Calculations on C16H18N4Na2O12V2 [P-1] with r2SCAN+rVV10 yield a hole mass (at 14° from b) of 0.50 m_e and a hole mass (at 24° from a) of 9.3 m_e. With r2SCAN+rVV10, we obtain for C6H7O2P [No. 33] a hole mass (along b) of 1.6 m_e and a hole mass (along a) of 11 m_e.